Simulation summary

InSbSi2Te6 in P312, trigonal, temperature: 300 by Boltzmann equation in PET-MAD, on a structure that the potential relaxed and DFT didn't → average phonon thermal conductivity at 300 K from Boltzmann transport with an ML potential 2.05 W/mK, largest principal value of the lattice thermal conductivity tensor at 300 K (machine learning interatomic potential, phonon BTE) 2.74 W/mK, smallest eigenvalue of κ_lat (ML potential, phonon BTE, T = 300 K) 0.67 W/mK, max/min LTC anisotropy at 300 K (MLIP-BTE) 4.09, average lattice thermal conductivity without isotope scattering at 300 K from the Boltzmann transport equation with a machine-learned interatomic potential 2.06 W/mK, avg. phonon linewidth/frequency (300 K, BTE, ML potential) 2.06 %